First-principles data

Compound; Symmetry; Method; Remark; Result
Ba2HfTiO6; Fm-3m; DFT (r2SCAN); -; formation energy -3.5 eV/atom
a-Mg2Ta2O7 deposited on 4H-SiC; -; r²SCAN with hybrid band edges; a learned potential made the glass; hole barrier 2.54 eV